{"compound": "ZnSnP2", "space_group": "P-4m2", "method": "r²SCAN", "remark": "signs depend on the cell's orientation", "second-harmonic generation coefficient d31 [pm/V]": -92.4}
{"compound": "ZnSiAsP", "space_group": "I212121", "method": "r²SCAN", "remark": "signs depend on the cell's orientation", "second-harmonic generation coefficient d14 [pm/V]": -67.5}